Calculated properties

- glassy Si42C42N16 (2.716 g/cc): r2SCAN+rVV10 (remark: a learned potential made the glass) E 250 GPa, mean coordination 3.65, bond length (mean) 1.832 Å, energy of formation ΔEf -0.0224 eV/atom, pressure P -6.5 GPa
- glassy 81ZrO2·19La2O3: r2SCAN with HSE06's shift (remark: a learned potential made the glass) calculated Eg (Tauc) 5.19 eV, index of refraction at 633 nm 2.140